- BaU2S5 [P21/c]: DFT-r2SCAN hole mass (along a) 5.7 m_e, hole mass (along b) 11 m_e, hole mass (along c) 38 m_e